formula, symmetry, system, functional, remark, highest optical phonon frequency at Γ [1/cm]
Au3TaSe2Te2, "Cmm2, #35", -, PET-MAD-S 1.6 (machine-learned potential), without LO-TO splitting, 265
ZnCd5S4Se2, "Cm, #8", -, r²SCAN, without LO-TO splitting, 295
CdZn2Se2Te, "P3m1, #156", -, GGA-PBEsol, without LO-TO splitting, 214
SrPtGe3 (strontium platinum germanide), "I4mm, #107", "uniaxially strained by +3.6% along [001], zero transverse strain", PET-MAD-S 1.6 (machine-learned potential), without LO-TO splitting, 201
MgCdZn3S5 (magnesium cadmium zinc sulfide), "R3m, #160", ε_biax = +1% in the (0001) plane, r²SCAN, without LO-TO splitting, 392
CsRbLi2S2 (cesium rubidium lithium sulfide), "P4mm, #99", -, r²SCAN, without LO-TO splitting, 390
Rb2ThCl4IBr, "Cm, #8", constrained to the Cs2ThCl4IBr lattice, PET-OMat-S (machine-learned potential), without LO-TO splitting, 276
marcasite-type nickel diarsenide, -, -, PET-OMAD-S (machine-learned potential), without LO-TO splitting, 296
La2ZnAl3 intermetallic, "R-3m, #166", -, PET-MAD-S 1.6 (machine-learned potential), without LO-TO splitting, 265
SrHfF6, R-3m, -, SevenNet-0 (machine-learned potential), without LO-TO splitting, 609
BaAg2Te2 (barium silver telluride), "I4/mmm, #139", -, PET-OMAD-S (machine-learned potential), without LO-TO splitting, 125
NaCrTiS4, Cm, at 10 GPa, HSE06, without LO-TO splitting, 446